C12H8CdN2O5 (P-1) by r²SCAN+rVV10 → shear modulus μ 12.7 GPa, Young's modulus (Y) 33.6 GPa, Poisson's ratio (μ) 0.33, density 2.27 g cm⁻³, bulk modulus 27.0 GPa, elastic anisotropy index Aᵁ 9.1
FeIr5Rh2 (I4/mmm) by r2SCAN → shear modulus μ 182 GPa, Young's modulus (Y) 459 GPa, Poisson's ratio (μ) 0.26, density 18.3 g cm⁻³, bulk modulus 318 GPa, elastic anisotropy index Aᵁ 0.34
Mg4Pt15Sc (P4/mmm) by r2SCAN → shear modulus μ 89.5 GPa, Young's modulus (Y) 235 GPa, Poisson's ratio (μ) 0.31, density 16.7 g cm⁻³, bulk modulus 208 GPa, elastic anisotropy index Aᵁ 0.46
Fe3Pt3Rh2 (Immm) by r2SCAN → shear modulus μ 84.2 GPa, Young's modulus (Y) 224 GPa, Poisson's ratio (μ) 0.33, density 14.2 g cm⁻³, bulk modulus 219 GPa, elastic anisotropy index Aᵁ 0.75
AsCsCu (C2/m) by r²SCAN+rVV10 → shear modulus μ 12.3 GPa, Young's modulus (Y) 31.8 GPa, Poisson's ratio (μ) 0.29, density 4.95 g cm⁻³, bulk modulus 23.7 GPa, elastic anisotropy index Aᵁ 3.1
In6ScY (P4/mmm) by r2SCAN → shear modulus μ 26.0 GPa, Young's modulus (Y) 68.5 GPa, Poisson's ratio (μ) 0.32, density 7.22 g cm⁻³, bulk modulus 62.0 GPa, elastic anisotropy index Aᵁ 0.01
ScCuIn2 (Cmcm) by r2SCAN → shear modulus μ 41.5 GPa, Young's modulus (Y) 107 GPa, Poisson's ratio (μ) 0.29, density 7.12 g cm⁻³, bulk modulus 84.8 GPa, elastic anisotropy index Aᵁ 0.72
Bi4Ca3Zn2 (C2/m) by r²SCAN+rVV10 → shear modulus μ 21.2 GPa, Young's modulus (Y) 54.0 GPa, Poisson's ratio (μ) 0.27, density 7.18 g cm⁻³, bulk modulus 38.7 GPa, elastic anisotropy index Aᵁ 0.82